First-principles data

r2SCAN+rVV10 predicts that La-substituted Al$_{0.75}$Sc$_{0.25}$N in the layered hexagonal phase, kept flat, with La at 8.33% cation-site occupancy (clamped to the wurtzite phase's (0001) plane at +3% biaxial strain, one quasi-random Al32Sc12La4N48 cell) has a V per cation of 22.53 Å^3, a unit-cell c/a ratio of 1.335 and a (σ$_{xx}$ + σ$_{yy}$)/2 with z along the plane normal, tensile positive of -9.1 GPa.
r2SCAN+rVV10 predicts that Sc-substituted polar orthorhombic ZrO$_2$ with Sc on 6.25% of cation sites and 1.56% of the O sites vacant to compensate it ((001) film at +3% biaxial strain, one quasi-random Zr30Sc2O63 cell, uniform polarization reversal with oxygen crossing the cation planes, through Pbcm) has a transition-state volume per cation of 34.15 Å^3 and a calculated band gap (at the transition state) of 3.3 eV.
r2SCAN+rVV10 gives w-ZnO:Mg with Mg at 50% of cation sites (stress-free, one quasi-random Zn24Mg24O48 cell, lowest unconstrained path found for polarization reversal in 48 formula units) a transition-state volume per cation of 22.71 Å^3, an axial ratio c/a of the saddle-point configuration of 1.370 and a calculated band gap (at the transition state) of 2.5 eV.
r2SCAN+rVV10 gives sphalerite-type AlN with Zn and Si occupying 4.17% and 4.17% of the cation sublattice, respectively (stress-free, one quasi-random Al44Zn2Si2N48 cell) a V per cation of 20.79 Å^3.